hydroxylated ($\bar{1}$11) face of monoclinic-phase HfO$_2$ bearing 2.3 terminal and 2.3 bridging OH groups per square nanometer, Si atom (bonded to N and 3 C; one of 2 alike) of intact adsorbed SiMe3(NHSiMe3), at a coverage of 0.76/nm²
functional: HSE06 ΔSCF on r2SCAN+rVV10 geometries
remark: not checked against measurements
core-level Si 2p3/2 binding-energy shift (relative to Si bonded to N and 3 C in gaseous SiMe3(NHSiMe3)): -0.03 eV

gas-phase ion-pair formation e⁻ + Ge(CH2SiMe3)Cl3 → GeCl3⁻ + CH2SiMe3⁺ (rearranged) + e⁻
functional: PBE0-D3(BJ)//ωB97X-D3(BJ)
remark: not checked against measurements
thermochemical threshold energy at 0 K: 5.98 eV

an isolated pair of neutral Y and Bi atoms, lowest electronic state found, head-on collision, by centre-of-mass energy
functional: scalar-relativistic PBE0
remark: not checked against measurements
distance of closest approach (at 300 eV): 0.998 Å
distance of closest approach (at 1000 eV): 0.741 Å
distance of closest approach (at 3000 eV): 0.537 Å

water-solvated [RuO$_2$F$_2$(H$_2$O)] complex, trigonal bipyramidal, triplet
functional: B3LYP-D4/C-PCM with no outer waters
highest harmonic wavenumber: 3764 cm-1